Calculated properties

- Zr2Si [I4/mcm, no. 140], +2.4% [110] uniaxial strain: DFT-PBEsol near-Fermi-level density of states (DOS, window half-width ≈ 0.2 eV) 0.526 states/eV per atom, energy difference ΔE with respect to the unstrained lattice 6.331 meV atom⁻¹, applied uniaxial stress (σ > 0 for tension) 4.707 GPa
- CrWB4 [P6/mmm, no. 191]: optB86b-vdW (remark: doubtful: it includes the strain energy of another functional's geometry) formation energy from the elements -0.21 eV/atom